RhAsS [P2_13] by an optimally tuned hybrid (PBE-based) => SR exact-exchange weight from optimal tuning 9.2 %, WF spread Ω for the orbital used to tune the hybrid 1.62 Å²
Ga2MgTe4 [I-4] by an optimally tuned hybrid (PBE-based) => SR exact-exchange weight from optimal tuning 32.8 %, WF spread Ω for the orbital used to tune the hybrid 3.07 Å²
Bi2CdTiO6 [R3] by an optimally tuned hybrid (PBE-based) => SR exact-exchange weight from optimal tuning 18.4 %, WF spread Ω for the orbital used to tune the hybrid 1.91 Å²
scheelite-type WBaO4 [I4_1/a] by an optimally tuned hybrid (PBE-based) => SR exact-exchange weight from optimal tuning 25.6 %, WF spread Ω for the orbital used to tune the hybrid 1.09 Å²
SnRb2As2 [Ibam] by an optimally tuned hybrid (PBE-based) => SR exact-exchange weight from optimal tuning 26.0 %, WF spread Ω for the orbital used to tune the hybrid 3.43 Å²
PbMgB2O5 [P-1] by an optimally tuned hybrid (PBE-based) => SR exact-exchange weight from optimal tuning 31.2 %, WF spread Ω for the orbital used to tune the hybrid 0.98 Å²
BaLi2SiS4 [I-42m] by an optimally tuned hybrid (PBE-based) => SR exact-exchange weight from optimal tuning 34.9 %, WF spread Ω for the orbital used to tune the hybrid 2.30 Å²
RbLuW2O8 [C2/c] by an optimally tuned hybrid (PBE-based) => SR exact-exchange weight from optimal tuning 23.5 %, WF spread Ω for the orbital used to tune the hybrid 1.27 Å²
stillwellite-type BaBPO5 by an optimally tuned hybrid (PBE-based) => SR exact-exchange weight from optimal tuning 36.1 %, WF spread Ω for the orbital used to tune the hybrid 1.86 Å²
Tl2BrCl [R-3m] by an optimally tuned hybrid (PBE-based) => SR exact-exchange weight from optimal tuning 38.2 %, WF spread Ω for the orbital used to tune the hybrid 4.08 Å²
SnI2F2 [I4/mmm] by an optimally tuned hybrid (PBE-based) => SR exact-exchange weight from optimal tuning 47.0 %, WF spread Ω for the orbital used to tune the hybrid 2.07 Å²
RbLi4F5 [I41/amd] by an optimally tuned hybrid (PBE-based) => SR exact-exchange weight from optimal tuning 45.3 %, WF spread Ω for the orbital used to tune the hybrid 1.02 Å²
In3O4F [C2/m] by an optimally tuned hybrid (PBE-based) => SR exact-exchange weight from optimal tuning 20.5 %, WF spread Ω for the orbital used to tune the hybrid 1.17 Å²
chalcopyrite LiGaTe2 [I-42d] by an optimally tuned hybrid (PBE-based) => SR exact-exchange weight from optimal tuning 35.0 %, WF spread Ω for the orbital used to tune the hybrid 2.89 Å²
CuRb2Sb [Cmcm] by an optimally tuned hybrid (PBE-based) => SR exact-exchange weight from optimal tuning 33.5 %, WF spread Ω for the orbital used to tune the hybrid 4.38 Å²
CaSbO2Cl [P2_1/m] by an optimally tuned hybrid (PBE-based) => SR exact-exchange weight from optimal tuning 40.1 %, WF spread Ω for the orbital used to tune the hybrid 1.69 Å²